[DFT (PBE)] Ti3O2 [R-3c], (10-11) surface, 6.3 Å film (remark: doubtful: it includes the strain energy of another functional's geometry): surface energy = 1.7 J m-2
[DFT (PBEsol)] MgSb2 [P21/m], (010) surface, 6.1 Å film: surface energy = 0.5 J m-2
[PET-OMat-S (machine-learned potential)] Fe3Co2Ni [P4/mmm], (110) surface, 8.1 Å film: surface energy = 2.1 J m-2
[DFT-LDA] monoclinic Cu2GeS3, (010) surface, 17.0 Å film (remark: doubtful: it includes the strain energy of another functional's geometry): surface energy = 0.6 J m-2
[PET-OMAD-S (machine-learned potential)] YInN2 [R-3m], (11-20) surface, 3.4 Å film: surface energy = 1.5 J m-2
[LAK] KSbS2 [C2/c], (001) surface, 14.6 Å film (remark: doubtful: it includes the strain energy of another functional's geometry): surface energy = 0.2 J m-2
[r2SCAN meta-GGA] Nb2CN [Imm2], (100) surface, 9.0 Å film (remark: doubtful: it includes the strain energy of another functional's geometry): surface energy = 2.8 J m-2
[PET-OMAD-S (machine-learned potential)] BiSb3SeTe5 [Cm], (010) surface, 8.5 Å film: surface energy = 0.3 J m-2